Calculated properties

crystal	space group	system	functional	remark	result
MgCuS2	P3m1	(11-20) surface, 3.8 Å film	DFT-PBEsol	-	work function 5.5 eV
RuMn4W	F-43m	Hf_{W}, 1 in 4	r2SCAN+rVV10	doubtful: it includes the strain energy of another functional's geometry	substitution energy -0.4 eV